DFT results

We ran DFT (LDA) on Zr$_3$GeSi (Cmmm) and found that its average DOS within approximately ±0.4 eV of the Fermi level is 0.732 states/eV per atom.
We ran N12 on the neutral $\mathrm{V_{Ca}}$ defect in CaCu$_2$P$_2$ (I4/mmm) (vs. pure elements, 25 atoms/cell) and found that its defect formation energy is 2.00 eV.
When a neutral Mg-on-Be antisite in MgBeSi2As4 (I-4) (64-atom cell, from the pure elements) is calculated with vdW-DF2 (remark: doubtful: it includes the strain energy of another functional's geometry), the defect formation energy is -0.08 eV.
We ran DFT-PBEsol on the neutral $\mathrm{V_{Pt}}$ defect in W$_3$Ru$_3$Pt$_2$ (Pmmm) (32-site supercell) and found that its average DOS within approximately ±0.4 eV of the Fermi level is 0.702 states/eV per atom.
We ran vdW-DF-C09 on the (100) surface of Zr2PdZn2 (P4/mbm) (10.0 Å film) and found that its computed E$_g$ is 0.00 eV.
We ran HISS on the (010) surface of AgTl2CrCl6 (C2/m) (6.9 Å film) and found that its max. atomic spin moment m$_s$ is 2.849 μ_B.
When Zr$_2$S$_3$ (R-3) is calculated with DFT (LDA), the average DOS within approximately ±0.2 eV of the Fermi level is 0.452 states/eV per atom.
When LaCo$_2$GeN (Cmcm) is calculated with MACE-MPA-0 (machine-learned potential), the bulk modulus B$_0$ is 115 GPa.
When a sheet of Hf2SnSSe5 (Cm) (2 layers) is calculated with HISS, the computed E$_g$ is 1.21 eV.
When MnFe$_2$CoNi$_2$ (P4/mmm) is calculated with DFT-PBEsol, the formation energy is 0.02 eV atom⁻¹.
When the (110) surface of La3Cu2Zn (P4/mmm) (5.1 Å film) is calculated with vdW-DF3-opt2 (remark: doubtful: it includes the strain energy of another functional's geometry), the surface energy γ is 0.96 J/m².
We ran r2SCAN+D4 on the neutral $\mathrm{Mg_{Ga}}$ defect in SrMg$_2$AuGa (I4mm) (25-site supercell) and found that its average DOS within approximately ±0.4 eV of the Fermi level is 0.516 states/eV per atom.
We ran DFT-r2SCAN on the neutral $\mathrm{Se_{i}}$ defect in Pb$_5$S$_3$SeTe (Imm2) (30-site supercell) and found that its largest atomic shift in the host crystal is 1.156 Å.
When CaMg$_3$C$_6$ (Pm) is calculated with Hartree-Fock, the Voigt–Reuss–Hill shear modulus is 39.82 GPa, the VRH Young's modulus is 102.9 GPa, the highest zone-center phonon frequency of the computed cell is 1783 cm^-1, the ΔH$_{mix}$ relative to Mg$_2$C$_3$ (Pnnm) and Ca$_2$C$_3$ (Pnnm) is 36.08 meV/atom, the Poisson's ratio (Hill) is 0.292 and the aggregate compressional wave velocity V$_P$ is 7.949 km/s.
When MgAuAg$_3$ (Cmcm) is calculated with DFT-r2SCAN, the lattice parameter a is 4.032 Å, the lattice constant b is 21.08 Å, the cell length c is 4.076 Å, the ρ$_{calc}$ is 10.45 g/cm^3, the mean NN distance is 2.867 Å and the shortest interatomic distance is 2.867 Å.
We ran HISS on a Ga$_3$Al$_2$NP$_4$(010) slab (Cm) (5.6 Å thick) (remark: doubtful: it includes the strain energy of another functional's geometry) and found that its surface energy γ is 1.01 J/m².
We ran rVV10 on a nanosheet of SnZnSeTe (P6$_3$mc) (2 monolayers) (remark: doubtful) and found that its ionisation energy is 6.02 eV.
We ran DFT-PBEsol on MgAl2Nb6C3 (Cm) (remark: doubtful: it relaxed to a cell whose proportions differ from the given one's by over 8%) and found that its formation energy is -0.50 eV atom⁻¹.
When CsK$_2$Cl$_3$ (Immm) is calculated with DFT-PBEsol (remark: doubtful), the orientationally averaged effective hole mass (harmonic average) is 1.365 m_e.
When a Ga$_2$AlAsSe$_3$(010) slab (Cm) (3.9 Å thick) is calculated with DFT-r2SCAN, the electron affinity is 3.32 eV.
We ran DFT-r2SCAN on the neutral $\mathrm{V_{Cd}}$ defect (site 1 of 2) in MgCd$_3$Te$_4$ (I-42m) (vs. pure elements, 40 atoms/cell) (remark: doubtful) and found that its defect formation energy is 3.19 eV.
When an Ir$_2$Co$_3$Ag(11-20) slab (P3m1) (5.3 Å thick) is calculated with DFT-HSE06, the max. atomic spin moment m$_s$ is 2.239 μ_B.
We ran DFT-HSE06 on a neutral N interstitial in TaNb8 (I4/mmm) (27-atom cell, Ta-rich) (remark: doubtful: it includes the strain energy of another functional's geometry) and found that its defect formation energy is -3.06 eV.
We ran optB88-vdW on the neutral $\mathrm{V_{Sn}}$ defect in La$_3$IrNi$_2$Sn$_3$ (P31m) (vs. pure elements, 27 atoms/cell) (remark: doubtful: it includes the strain energy of another functional's geometry) and found that its defect formation energy is 2.22 eV.